{"formula": "Cr₄Se₈Sn", "sg": "F-43m", "case": "neutral vacant chromium site (VCr), 26-atom host supercell", "xc": "PBEsol", "average outward movement of the atoms coordinating the defect site [angstrom]": 0.101, "maximum displacement of a host atom from its unrelaxed position [angstrom]": 0.286}
{"formula": "CaGa₂Rh₃", "sg": "P6/mmm", "case": "neutral hydrogen interstitial (Hᵢ), 36-atom host supercell", "xc": "LDA", "mean density of states in a window of roughly ±0.4 eV centred on EF [states/eV per atom]": 0.567}
{"formula": "N₆Sc₃TaTi₂", "sg": "C2/m", "case": "niobium substituting for titanium (NbTi), site fraction 1/6", "xc": "PBEsol", "substitutional energy [eV]": 1.26}
{"formula": "Ta4N5", "sg": "I4/m", "case": "Fe substituting for Ta, 1 in 16", "xc": "PBEsol", "mean density of states in a window of roughly ±0.4 eV centred on EF [states/eV per atom]": 0.215, "spin polarization near EF [%]": -13.38, "total spin magnetic moment of the cell [Bohr magnetons]": 3.231, "largest single-site spin moment (m_max) [Bohr magnetons]": 2.840}
{"formula": "Al₂CNb₃", "sg": "P4₁32", "case": "oxygen substituting for carbon (OC), site fraction 1/4", "xc": "r2SCAN", "cell length a [angstrom]": 7.076, "doped-site bond distance d_avg, averaged over the 6 nearest neighbours [angstrom]": 2.225, "relative change in volume per atom [%]": -0.660}
{"formula": "orthorhombic BiMnO₃", "case": "(001) face, thickness t = 10.8 Å", "xc": "BEEF-vdW", "remark": "doubtful: it includes the strain energy of another functional's geometry", "surface energy per unit area [J/m^2]": 0.71}
{"formula": "N₂OSnTi₄", "sg": "P-6m2", "case": "neutral vacant titanium site (VTi) (6-fold site), 32-atom host supercell", "xc": "PBEsol", "mean density of states in a window of roughly ±0.4 eV centred on EF [states/eV per atom]": 0.518}
{"formula": "VPt4", "sg": "I4/m", "case": "(110) surface, 8.7 Å film", "xc": "rMS-RPBEl", "mean density of states in a window of roughly ±0.2 eV centred on EF [states/eV per atom]": 1.132}
{"formula": "Mn₂ZnZr₃", "sg": "P4/mmm", "case": "(101) face, thickness t = 12.1 Å", "xc": "PBEsol", "calculated E_gap [eV]": 0.00}
{"formula": "GeS₂SiY₄", "sg": "I-4m2", "xc": "HSE03", "mean density of states in a window of roughly ±0.2 eV centred on EF [states/eV per atom]": 0.140}
{"formula": "Ta8Co", "sg": "I4/mmm", "case": "(110) surface, 20.3 Å film", "xc": "HSE06", "electron work function [eV]": 4.97}
{"formula": "ordered IrIn₀.₅Ga₀.₅", "sg": "P4/mmm", "case": "(110) face, thickness t = 6.3 Å", "xc": "PBEsol", "mean density of states in a window of roughly ±0.2 eV centred on EF [states/eV per atom]": 0.779}